First-principles data

Calculations on K₃BiTe₃ in P2₁3, #198 with r2SCAN+rVV10 yield a VB1–VB2 splitting of 0.00 eV.